[DFT (LDA)] KLiSe [P4/nmm], under biaxial strain of +1.5% in the (110) plane: calculated direct band gap = 2.304 eV